TiNb2Si2C5 (P3m1) | HSE | mean density of states in a window of roughly ±0.2 eV centred on EF: 0.322 states/eV per atom
Heusler TaNi2Al, -0.5% (001) biaxial strain | EAM (force field) (remark: without LO-TO splitting) | maximum zone-center phonon frequency (no LO-TO splitting): 276 cm-1